{"formula": "Pb2Os3La", "sg": "P6/mmm", "xc": "PET-OMat-S (machine-learned potential)", "elastic constant C44 [GPa]": 37.53}
{"formula": "fcc Rh", "measured": "C44 = 184 GPa (fcc, 300 K), Poisson's ratio = 0.26 (fcc), longitudinal speed of sound = 6.194 km/s (298 K), transverse speed of sound = 3465 m/s (polycrystal, 293 K), Debye temperature = 480 K (0 K)", "xc": "GGA-PBE", "elastic constant C44 [GPa]": 178.7, "Poisson's ratio (Hill average)": 0.255, "longitudinal speed of sound in a polycrystal [km/s]": 6.104, "transverse speed of sound in a polycrystal [km/s]": 3.499, "elastic Debye temperature [K]": 478.5}
{"formula": "NiRuSi4", "sg": "R-3m", "xc": "SevenNet-0 (machine-learned potential)", "elastic constant C44 [GPa]": 7.64, "Poisson's ratio (Hill average)": 0.488, "longitudinal speed of sound in a polycrystal [km/s]": 5.245, "transverse speed of sound in a polycrystal [km/s]": 0.806, "elastic Debye temperature [K]": 113.1}
{"formula": "L12 Al3Y", "sg": "Pm-3m", "xc": "r²SCAN", "elastic constant C44 [GPa]": 70.15, "Poisson's ratio (Hill average)": 0.169, "longitudinal speed of sound in a polycrystal [km/s]": 6.849, "transverse speed of sound in a polycrystal [km/s]": 4.323, "elastic Debye temperature [K]": 529.9}
{"formula": "ordered Mg0.2Hg0.8S", "sg": "I-4m2", "xc": "PET-OMat-S (machine-learned potential)", "elastic constant C44 [GPa]": 25.64, "Poisson's ratio (Hill average)": 0.347, "longitudinal speed of sound in a polycrystal [km/s]": 3.408, "transverse speed of sound in a polycrystal [km/s]": 1.650, "elastic Debye temperature [K]": 186.1}
{"formula": "Y2CdS4", "sg": "I-42d", "xc": "PET-OMAD-S (machine-learned potential)", "elastic constant C44 [GPa]": 26.43, "Poisson's ratio (Hill average)": 0.245, "longitudinal speed of sound in a polycrystal [km/s]": 4.231, "transverse speed of sound in a polycrystal [km/s]": 2.461, "elastic Debye temperature [K]": 283.7}
{"formula": "CdCaAsBr", "sg": "P-6m2", "case": "on the lattice of CaCdAsCl", "xc": "MACE-MPA-0 (machine-learned potential)", "elastic constant C44 [GPa]": 8.02, "Poisson's ratio (Hill average)": 0.440}
{"formula": "ScAlN2", "sg": "P3m1", "xc": "SevenNet-0 (machine-learned potential)", "elastic constant C44 [GPa]": 55.59, "Poisson's ratio (Hill average)": 0.328, "longitudinal speed of sound in a polycrystal [km/s]": 8.441, "transverse speed of sound in a polycrystal [km/s]": 4.272, "elastic Debye temperature [K]": 613.9}